Simulation summary

We ran r2SCAN meta-GGA on B19 MoIr and found that its V_zz at the Ir nucleus is -5.76 ×10²¹ V/m² and its iridium electric field gradient (EFG) asymmetry parameter is 0.25.
When LaRhIrP2 (P4/nmm) is calculated with r2SCAN meta-GGA, the V_zz at the Ir nucleus is -2.13 ×10²¹ V/m², the iridium electric field gradient (EFG) asymmetry parameter is 0.00, the size of the Ir NMR quadrupolar coupling C_Q is 42.1 MHz and the highest ν_NQR(Ir) is 21.1 MHz.
When CaPtAuSb2 (P21/m) is calculated with r2SCAN meta-GGA, the V_zz at the Au nucleus is 3.03 ×10²¹ V/m², the gold electric field gradient (EFG) asymmetry parameter is 0.26, the size of the Au NMR quadrupolar coupling C_Q is 40.1 MHz and the highest ν_NQR(Au) is 20.3 MHz.
When Y4Ru2Pt (R-3m) is calculated with r2SCAN meta-GGA, the V_zz at the Pt nucleus is 0.99 ×10²¹ V/m² and the platinum electric field gradient (EFG) asymmetry parameter is 0.00.